Calculated properties

Crystal, Case, Method, Remark, +4/+3 CTL referenced to the VBM of amorphous HfO2 [eV]
an O vacancy with added N near the interface of amorphous HfO2 on amorphous SiO2 (model 2), 0.3 Å into the amorphous HfO2 from interface 1, DFT-r2SCAN, one site in one model; a metastable level in HSE06; the passivant doesn't stay bonded at the defect; a nearby site is lower; a lower state of another sort isn't counted; includes a wider rearrangement of the stack; its depth differs with its charge; the same calculation in HSE06 missed its lab check, 1.01